When BP (adamantine, F-43m) is measured, the band gap is 2.0 eV (300 K).
Task: estimate the LDA result for wurtzite BP (P63mc).
Answer: computed largest gap near EF 0.976 eV and computed E_gap (HOMO-LUMO) 0.976 eV

Q: What does r2SCANh give for a neutral Pᵢ center in Cu₂MgO₈P₂ (P1) (26-atom host supercell) (remark: doubtful: the moment doesn't fit the electron count, so bands are partly filled on this k-mesh)?
A: The computed largest gap near EF is 2.050 eV, the computed E_gap (HOMO-LUMO) is 0.000 eV, the net spin magnetization integrated over the cell is 1.5 μB and the largest atomic spin magnetic moment is 0.582 μB.

Q: What does rev-vdW-DF2 give for a neutral V_Sb center (site 3 of 4) in a sheet of ordered Sb₂S₀.₅Te₂.₅ (20-atom host supercell) (remark: doubtful: the moment doesn't fit the electron count, so bands are partly filled on this k-mesh)?
A: The computed largest gap near EF is 0.549 eV and the computed E_gap (HOMO-LUMO) is 0.000 eV.

Task: estimate the HISS result for a Bi_Si center in CaO₇Si₂Zr (C2) (sublattice concentration 1/6).
Answer: computed largest gap near EF 3.057 eV, computed E_gap (HOMO-LUMO) 2.031 eV, net spin magnetization integrated over the cell 1 μB and largest atomic spin magnetic moment 0.309 μB

Q: What does LC-ωPBE give for a Pt_P center in CuN₂P (I4̄2d) (sublattice concentration 1/8) (remark: doubtful)?
A: The computed largest gap near EF is 4.935 eV.

Task: estimate the HSE06 result for a Cl_I center in Ba₄HIN₂ (R3̄m) (sublattice concentration 1/4).
Answer: computed largest gap near EF 1.972 eV and computed E_gap (HOMO-LUMO) 1.972 eV

Task: estimate the HSE06 result for a neutral V_Al center in ordered Sc₀.₂₅Ga₀.₅Al₀.₂₅N (Cmmm) (32-atom host supercell).
Answer: computed largest gap near EF 1.077 eV and computed E_gap (HOMO-LUMO) 0.000 eV

Q: What does r2SCAN give for CaO₅V₂ (Pmmn) (remark: not the ground state; doubtful)?
A: The computed largest gap near EF is 1.332 eV.